Calculated properties

HfTaNbC3 [P3m1] by TPSS → density of electronic states g(E) within roughly 0.2 eV on either side of the Fermi level 0.285 states/eV per atom